DFT results

Within r2SCAN, wurtzite HgS in #186 is found to have a magnetization M of 0.00 μB/atom.
Within r2SCAN, Ti5CrSb2 in P-4m2 is found to have a magnetization M of 0.00 μB/atom.
Within r²SCAN+rVV10, Mn3Rh4Sb3 in P-3m1 is found to have a magnetization M of 1.27 μB/atom.
Within r²SCAN+rVV10, Tl2GaAlSe4 in P-4m2 is found to have a magnetization M of 0.00 μB/atom.
Within r2SCAN, tetragonal Pd2PtY in #123 is found to have a magnetization M of 0.00 μB/atom.
KMn2Zn2As3 in P4mm was studied in HSE06, where its magnetization M equals 0.00 μB/atom.
tetragonal C2CuK in #131 was studied in r2SCAN, where its magnetization M equals 0.00 μB/atom.
Within r²SCAN+U, trigonal BaFe2O8Si2 in #147 is found to have a magnetization M of 0.00 μB/atom.
Within PBE, rock-salt BaS in Fm-3m is found to have a magnetization M of 0.00 μB/atom.
orthorhombic Co2NiZn in #51 was studied in r2SCAN (remark: the magnetic order is undecided), where its magnetization M equals 0.95 μB/atom.
Within r2SCAN, orthorhombic As2Ca2Cd in #36 is found to have a magnetization M of 0.00 μB/atom.
Within r²SCAN+rVV10, K3BeF5 in I4/mcm is found to have a magnetization M of 0.00 μB/atom.
MnAsO4 in P21/c was studied in r²SCAN+U, where its magnetization M equals 0.00 μB/atom.
rhombohedral O9P4 in #160 was studied in r²SCAN+D4, where its magnetization M equals 0.00 μB/atom.
rhombohedral BiLaOSe2 in #166 was studied in HSE06+D3, where its magnetization M equals 0.00 μB/atom.
Within r²SCANh, orthorhombic LiS2Sc in #59 is found to have a magnetization M of 0.00 μB/atom.
Within r²SCAN+rVV10, orthorhombic H2O2Pb in #43 is found to have a magnetization M of 0.00 μB/atom.
orthorhombic ClCoI in #33 was studied in r²SCAN+rVV10, where its magnetization M equals 0.00 μB/atom.
BaMgSn5 in Cc was studied in PBE, where its magnetization M equals 0.00 μB/atom.
Within r2SCAN, tetragonal CdCuPS4 in #112 is found to have a magnetization M of 0.00 μB/atom.
RaSrLuTaO6 in I-4 was studied in r2SCAN, where its magnetization M equals 0.00 μB/atom.
cubic MnSSe in #216 was studied in r²SCAN+rVV10, where its magnetization M equals 0.00 μB/atom.
Within PBE, PON in R32 is found to have a magnetization M of 0.00 μB/atom.
Within r2SCAN, cubic Fe4IrRh3 in #229 is found to have a magnetization M of 2.19 μB/atom.
Within PBE, La5Sb3 in P63/mcm is found to have a magnetization M of 0.00 μB/atom.
Within r²SCAN+rVV10, triclinic KMoO6V in #2 is found to have a magnetization M of 0.00 μB/atom.
HfCo4Si2 in P42/mnm was studied in r2SCAN, where its magnetization M equals 0.77 μB/atom.
monoclinic C4Mg3N8Tl2 in #12 was studied in r²SCAN+rVV10, where its magnetization M equals 0.00 μB/atom.
triclinic Ag2Cr4O13 in #1 was studied in r²SCAN+U, where its magnetization M equals 0.00 μB/atom.
Li2CoO2 in P-3m1 was studied in r2SCAN, where its magnetization M equals 0.00 μB/atom.
Cs3BiF6 in Fm-3m was studied in PBE, where its magnetization M equals 0.00 μB/atom.
Within PBE, cubic Ca7Ge in #225 is found to have a magnetization M of 0.00 μB/atom.